Q: What does r²SCAN+rVV10 give for one HF molecule in amorphous organosilicate dielectric (SiCOH) with a CH2 bridge fraction of 0.25 (model composition Si32C16O48H32) (saddle point at the diffusion bottleneck in one simulation cell, ring of 9 Si + 1 C + 8 O, center 2.17 Å from the nearest unperturbed host atom, closest contact d(H–O) = 1.57 Å) (remark: the glass is a bond-switching model)?
A: The harmonic wavenumber of the guest with the glass held still (highest mode) is 3380 cm-1, the harmonic wavenumber of the guest with the glass held still (2nd highest mode) is 910 cm-1, the harmonic wavenumber of the guest with the glass held still (3rd highest mode) is 680 cm-1, the harmonic wavenumber of the guest with the glass held still (4th highest mode) is 310 cm-1 and the harmonic wavenumber of the guest with the glass held still (5th highest mode) is 210 cm-1.

Task: estimate the LAK on r²SCAN geometries result for an In atom (bonded to 5 O; to 6 O without the defect; 3.52 Å from the defect) at an O vacancy (charge 0; the missing O was bonded to 1 Ga and 2 Zn; nearest metals Ga at 1.4 Å, Zn at 1.6 Å, Zn at 2.4 Å, Zn at 3.2 Å and In at 3.5 Å) in low-density a-InGaZnO4 (ρ = 5.24 g/cm³) (remark: such values missed their lab check, which had only other elements; a learned potential made the glass).
Answer: quadrupole coupling C_Q of ¹¹⁵In -205 MHz

Task: estimate the r2SCAN result for Hf on C's site in 4H-SiC in P63mc (on the 2b site with 4 Si neighbours at a mean 1.88 Å).
Answer: distance from the Hf atom to its nearest neighbour, Si (charge 0) 2.31 Å, displacement of the Hf atom from the lattice site (charge 0) 1.06 Å, distance from the Hf atom to its nearest neighbour, C (charge -1) 2.33 Å and displacement of the Hf atom from the lattice site (charge -1) 1.34 Å

Task: estimate the HSE06 result for the point defect Ti_{i} in baddeleyite-type hafnium oxide (charge +1, spin 1/2, about Ci symmetry, nucleus: O with 4 Hf at 2.15 to 2.29 Å, 3.13 Å from the atom with the most spin, mean of 2 alike).
Answer: net p spin on the atom (in its PAW sphere) 0.013 electrons

Task: estimate the RPBE result for a 6-atom Cu cluster on Mo(110) (unreacted with the surface) (remark: the same calculation in r2SCAN+rVV10 missed its lab check).
Answer: energy of the heaped or upright form less the flat-lying form 0.86 eV

Q: What does r²SCAN+rVV10 give for the reaction Sb (adatom) + As (top layer) → Sb (top layer) + As (adatom) (incorporation of an adatom) on clean Si(001)-2×1, with its top layer of As (2.36 nm² cell) (remark: not checked against measurements)?
A: The incorporation energy (negative if favourable) is 0.37 eV.

Q: What does CCSD(T)//PBE0-D3(BJ) give for the gas-phase reaction AlMe(OH)2 → Al(OH)2 + Me (remark: not checked against measurements)?
A: The bond dissociation enthalpy at 298 K is 350.9 kJ/mol.

Q: What does LAK on r²SCAN geometries give for 3C-SiC (F-43m) containing 1.8×10²¹ cm⁻³ of substitutional Sb_Si (3.7% of the Si sublattice) (periodic charge-neutral doping, pristine r2SCAN lattice constants, SOC not included) (remark: the same calculation in HSE06 missed its lab check)?
A: The computed change in the band gap (undoped host with as many electrons in jellium) is -0.060 eV, the optical effective mass (undoped host with as many electrons in jellium) is 0.385 m_e and the unscreened plasma energy (undoped host with as many electrons in jellium) is 2.53 eV.

Task: estimate the rev-vdW-DF2 result for (CH3)3CNH2* dissociation to CH3C(CH3)CH3* + NH2* on β-Mo2N(001) (Mo/N termination) (remark: not checked against measurements).
Answer: reaction energy (each species adsorbed separately) -0.30 eV

Q: What does PBE0-D3(BJ)//ωB97X-D3(BJ) give for the gas-phase dissociative electron attachment e⁻ + AlF3(SMe2) → AlF2(SMe2) + F⁻ (remark: not checked against measurements)?
A: The thermochemical threshold energy at 0 K is 3.54 eV.

Q: What does DD-PBE0 on HSE06 geometries give for the Al_{Si}–N_{O} complex in quartz (silica) in P3_221, trigonal (charge +1, spin 1/2, about C1 symmetry, nucleus: Si with 4 O at 1.58 to 1.73 Å, 2.84 Å from the atom with the most spin) (remark: the isotropic part lacks core polarization)?
A: The isotropic ²⁹Si hyperfine coupling a is 9.29 MHz and the axial ²⁹Si hyperfine coupling b (A∥ = a + 2b) is -0.46 MHz.

Task: estimate the PBEsol ΔSCF on r²SCAN+rVV10 geometries result for an O atom (bonded to H and S; donating an H bond to O) of intact adsorbed MeSO3H on amorphous Al2O3 with a surface OH density of 7.2 nm⁻² (adsorbed at a surface density of 0.90 × 10¹⁴ per cm²) (remark: not checked against measurements; one small patch, and a learned potential made the glass; the surface is metastable, as it has a lower form; at best metastable, as a reacted form is lower).
Answer: core-level O 1s binding-energy shift (relative to O bonded to H and S in gaseous MeSO3H) -1.73 eV

Task: estimate the DD-r²SCAN + one-dimensional multiphonon theory with HSE06 coupling result for the point defect Hf_{i} in silicon (N↑ − N↓ equivalent to 3 μB at q = +1 and 2 μB at q = 0) (remark: the spin is unsure; from an extrapolated curve; other routes probably dominate; such values missed their lab check badly, and real capture can be far faster).
Answer: direct multiphonon capture cross-section at 300 K (electron capture at charge +1) 9.9e-16 cm²

Task: estimate the rev-vdW-DF2 on r²SCAN+rVV10 geometries result for one Ca atom on free-standing pristine monolayer 1H-MoS2 (remark: the same calculation in r2SCAN+rVV10 missed its lab check).
Answer: binding energy (at its deepest site, against the free atom, positive if bound) 1.35 eV and energy relative to the free atom (at the transition state for passing through) 4.89 eV

Task: estimate the r2SCAN result for an O atom (bonded to 1 Ga and 3 Zn; 3.34 Å from the defect) at an O vacancy (charge 0; the missing O was bonded to 1 In, 1 Ga and 1 Zn; nearest metals Zn at 1.5 Å, Ga at 1.6 Å, In at 2.5 Å, Ga at 3.1 Å and Ga at 3.1 Å) in In-Ga-Zn oxide (amorphous, 1:3:2 metal atomic ratio) (remark: such values missed their lab check; a learned potential made the glass).
Answer: quadrupole coupling C_Q of ¹⁷O -2.80 MHz and field-gradient asymmetry η 0.59

Q: What does r2SCAN give for P42/nmc HfO2 containing 6.25 cation% La, 6.25 cation% Sc and compensating vacancies on 3.12% of O sites (fully relaxed Hf28La2Sc2O62 supercell, one special quasi-random structure) (remark: not checked against measurements; the tetragonal cell is distorted, and is tetragonal only on average)?
A: The computed band gap (counting any defect levels) is 4.74 eV.

Task: estimate the r²SCAN+rVV10 result for wurtzite Al0.67Sc0.33N with 8.33% Ga on the cation sublattice ((0001)-oriented film at -1% biaxial strain, single Al28Sc16Ga4N48 special quasirandom structure).
Answer: mean Born effective charge of N (perpendicular to c) -2.76 e and mean Born effective charge of N (along c) -2.90 e

Task: estimate the transition-state theory on r²SCAN+rVV10 result for the reaction [C4H10O3Si]H* + HfCl4 → [C4H10O3Si]HfCl3* + HCl at a full inhibitor layer of butyltrihydroxysilane (bound by Si(nBu)(OH)3 + NH2* → SiC4H11O3* + NH3; 3.4 per nm²), less one molecule per cell, on amorphous Si3N4 with 4.3 NH2 and 4.3 NH per nm² (1.16 nm² cell, gas at 10 Pa) (remark: not checked against measurements; its edge-sharing tetrahedra may be unusually reactive; no saddle was found; one patch of a glass that a learned potential made; the products lie above the transition state; the reference layer relaxed to a lower form; the slab has a lower form; with estimated vibrations).
Answer: log10 of the net rate per site in s⁻¹, ignoring competing reactions (150 °C) 2.1, log10 of the net rate per site in s⁻¹, ignoring competing reactions (250 °C) 4.0 and log10 of the net rate per site in s⁻¹, ignoring competing reactions (350 °C) 4.1

Task: estimate the rev-vdW-DF2 result for NO* on Al/Ir-terminated IrAl(110) (remark: this method missed its lab check on binding energies).
Answer: harmonic free energy of adsorption at 10 Pa (200 °C) -0.81 eV, harmonic free energy of adsorption at 10 Pa (300 °C) -0.57 eV and harmonic free energy of adsorption at 10 Pa (400 °C) -0.34 eV

Task: estimate the r²SCAN ΔSCF on r²SCAN+rVV10 geometries result for an F atom (bonded to C; F-C 1.34 Å; one of 2 alike) of intact adsorbed hexafluorobutadiene on bare CoSi2(111) slab whose topmost trilayer is Si–Co–Si (adsorbed at a surface density of 0.91 × 10¹⁴ per cm²) (remark: not checked against measurements; at best metastable, as a reacted form is lower).
Answer: core-level F 1s binding-energy shift (relative to F bonded to C in gaseous C4F6, 1.35 Å from its heavy neighbour, after adding the adsorbate-free surface's work function) -2.00 eV, initial-state part of the F 1s shift (relative to F bonded to C in gaseous C4F6, 1.35 Å from its heavy neighbour, after adding the adsorbate-free surface's work function) 0.15 eV and final-state (screening) part of the F 1s shift (relative to F bonded to C in gaseous C4F6, 1.35 Å from its heavy neighbour, after adding the adsorbate-free surface's work function) -2.15 eV

Q: What does B3LYP-D4/C-PCM give for the second transition structure along the aqueous reaction pathway for F⁻-mediated Si–C scission in SiCN modeled as a Si(NH2)3-CH2SiH3 cluster (3 further explicit waters, etchant at 1 mol/L, associative path; at this point: Si-C breaks and H transfer)?
A: The Si-C distance (bond to the leaving group) is 3.032 Å and the magnitude of the imaginary frequency is 172 cm-1.

Task: estimate the r2SCAN result for the fcc Cu(111) / FeB-type TiSi(010) junction (listed from the bottom up, matched at 12:2 surface cells, strained by up to 0.7%, close-packed rows parallel) (remark: this method missed its lab check; an idealized interface; it has moments that may be an artifact).
Answer: work of adhesion (between the lower Cu and the upper TiSi) 2.62 J/m²

Q: What does detailed balance with unit sticking on RPBE//rev-vdW-DF2 give for AlHCl2 adsorbed on the Co(0001) surface (remark: the same calculation in rev-vdW-DF2 missed its lab check on binding energies; a bond is so stretched that an adsorbate may be little more than its pieces; some starts fell apart, so it may be short-lived)?
A: The log10 of the desorption rate constant in s⁻¹ (200 °C) is 11.0, the log10 of the desorption rate constant in s⁻¹ (300 °C) is 11.9 and the log10 of the desorption rate constant in s⁻¹ (400 °C) is 12.4.

Task: estimate the PBE0-D3(BJ) result for gaseous LaH3.
Answer: La-H distance (centre to ligand) 2.088 Å, intrinsic atomic orbital charge on the central La 1.02 e and Bader charge on the central La 1.90 e

Task: estimate the transition-state theory with Eckart tunneling on CCSD(T)//ωB97X-D3(BJ) result for the gas-phase reaction between MoO2Br2 and HCl yielding the addition product MoO(OH)Br2Cl (remark: not checked against measurements; part of the path wasn't followed, so the barrier may be higher; may be far slower at low pressure; its basis overbinds saddles with such heavy atoms, so the barrier is probably too low).
Answer: log10 of the rate constant in cm³ molecule⁻¹ s⁻¹ (100 °C, high-pressure limit) -23.4, log10 of the rate constant in cm³ molecule⁻¹ s⁻¹ (200 °C, high-pressure limit) -21.3, log10 of the rate constant in cm³ molecule⁻¹ s⁻¹ (300 °C, high-pressure limit) -19.9 and log10 of the rate constant in cm³ molecule⁻¹ s⁻¹ (400 °C, high-pressure limit) -18.9

Task: estimate the PBE0-D3(BJ)//ωB97X-D3(BJ) result for the gas-phase dissociation AsCl2(OEt) → AsCl(OEt) + Cl (remark: not checked against measurements).
Answer: bond dissociation energy at 0 K 3.40 eV

Q: What does PBE0-D3(BJ)//ωB97X-D3(BJ) give for dissociative electron ionisation of an isolated InH(OH2) molecule into In(OH2)⁺, atomic hydrogen and 2 outgoing electrons (remark: not checked against measurements)?
A: The thermochemical threshold energy at 0 K is 7.58 eV.

Task: estimate the PBE0-D3(BJ) result for the gas-phase reaction RhCl(cod) + SiH4 → RhH(cod) + SiH3Cl (cod: 1,5-cyclooctadiene) (remark: not checked against measurements).
Answer: reaction enthalpy at 298 K 54.6 kJ/mol and reaction entropy at 298 K and 1 bar 16 J/(mol K)

Task: estimate the r²SCAN ΔSCF result for the P_{N}–F_{i} complex in gallium nitride (charge +3, atom: F with 3 Ga at 1.93 to 2.21 Å and 1 P at 2.44 Å, part of the defect) (remark: such values missed their lab check, which had only other elements).
Answer: core-level F 1s binding-energy shift (relative to F on N's site at charge +2) -0.57 eV, initial-state part of the F 1s shift (relative to F on N's site at charge +2) -0.69 eV and final-state (screening) part of the F 1s shift (relative to F on N's site at charge +2) 0.12 eV

Task: estimate the HSE06 result for H_i in the interfacial region of SiO2 on Si(110) (site in a-SiO2 at 5.2 Å from interface no. 2, bound to 1 O in the +1 state and to 1 Si in the -1 state) (remark: one site in one model; one charge is only metastable; this method missed its lab check).
Answer: transition level above valence band of Si (+1/-1) 1.15 eV, transition level below conduction band of Si (+1/-1) -0.02 eV, transition level above valence band of amorphous SiO2 (+1/-1) 4.74 eV and transition level below conduction band of amorphous SiO2 (+1/-1) 2.73 eV

Task: estimate the ωB97M-V//ωB97X-D3(BJ) result for the gas-phase protolysis Pt(CH3)2(cod) + HCOOH → Pt(HCOO)(CH3)(cod) + CH4 (cod: 1,5-cyclooctadiene) (remark: this method missed its lab check on activation energies).
Answer: activation enthalpy at 298 K (from separated reactants, singlet path) 72.5 kJ/mol

Q: What does scalar-relativistic CCSD(T) give for the Ca–Tl pair (neutral atoms, isolated) (head-on impact, CM-frame energies, lowest electronic state obtained) (remark: not checked against measurements; lacks spin-orbit coupling, which matters here)?
A: The distance of closest approach (at 1 eV) is 2.487 Å, the distance of closest approach (at 3 eV) is 2.179 Å, the distance of closest approach (at 10 eV) is 1.820 Å, the distance of closest approach (at 30 eV) is 1.491 Å and the distance of closest approach (at 100 eV) is 1.155 Å.